First-principles data

SiO$_2$ on strained Si$_{0.75}$Ge$_{0.25}$(110), lattice-matched in-plane to Si, Si dangling bond (backed by three Si, a centre of the Pb family) with added O near the interface, 0.8 Å into the Si0.75Ge0.25 from interface 2 | HSE06 (remark: one site in one model; the site was built around H, so may be tight; a lower structure may be missing; the passivant also bonds to other atoms; a nearby site is lower; a lower state of another sort isn't counted; not checked against measurements) | binding energy (positive if bound) relative to a free O atom (charge -1 before and after) 5.18 eV
regular Si-Si bond with added O near the interface of SiO$_2$ on relaxed Si$_{0.25}$Ge$_{0.75}$(001), 0.7 Å into the Si0.25Ge0.75 from interface 2 | HISS (remark: one site in one model; not checked against measurements) | binding energy (positive if bound) relative to a free O atom (charge 0 before and after) 7.00 eV | binding energy (positive if bound) relative to a free O atom (Fermi level at the VBM of Si0.25Ge0.75) 7.00 eV | binding energy (positive if bound) relative to a free O atom (Fermi level at mid-gap of Si0.25Ge0.75) 7.00 eV | binding energy (positive if bound) relative to a free O atom (Fermi level at the CBM of Si0.25Ge0.75) 7.00 eV
Si DB (N_3 back-bonds) with added O, Si$_3$N$_4$ on polar GaN, near-interface, 1.0 Å into the amorphous Si3N4 from interface 2, the N face, (000-1), of GaN against Si3N4 | HSE06 (remark: one site in one model; the site was built around H, so may be tight; a lower structure may be missing; the passivant also bonds to other atoms; not checked against measurements) | binding energy (positive if bound) relative to a free O atom (charge 0 before and after) 5.24 eV | binding energy (positive if bound) relative to a free O atom (charge -1 before and after) 7.81 eV | binding energy (positive if bound) relative to a free O atom (Fermi level at the CBM of GaN) 7.78 eV
Se vacancy plus one O atom near the interface of amorphous Al$_2$O$_3$ on monolayer WSe$_2$, 1.6 Å into the monolayer WSe2 from interface 1 | r2SCAN+rVV10 (remark: one site in one model; includes a wider rearrangement of the stack; not checked against measurements) | binding energy (positive if bound) relative to a free O atom (charge 0 before and after) 7.53 eV | binding energy (positive if bound) relative to a free O atom (charge -1 before and after) 6.98 eV | binding energy (positive if bound) relative to a free O atom (Fermi level at the VBM of monolayer WSe2) 7.53 eV | binding energy (positive if bound) relative to a free O atom (Fermi level at mid-gap of monolayer WSe2) 7.53 eV
a Si dangling bond (backed by two Si and one O) with added O near the interface of HfO2/SiO2 on Si(001), 0.6 Å into the Si from interface 1, the upper (001) face of Si against SiO2 | HISS (remark: one site in one model; the site was built around H, so may be tight; a lower structure may be missing; not checked against measurements) | binding energy (positive if bound) relative to a free O atom (charge 0 before and after) 5.01 eV
V_S–O complex near the a-HfO$_2$/1L-MoS$_2$ interface, 1.5 Å into the monolayer MoS2 from interface 1 | HISS (remark: one site in one model; not checked against measurements) | binding energy (positive if bound) relative to a free O atom (charge 0 before and after) 6.63 eV | binding energy (positive if bound) relative to a free O atom (Fermi level at the VBM of monolayer MoS2) 6.42 eV | binding energy (positive if bound) relative to a free O atom (Fermi level at mid-gap of monolayer MoS2) 6.63 eV | binding energy (positive if bound) relative to a free O atom (Fermi level at the CBM of monolayer MoS2) 5.44 eV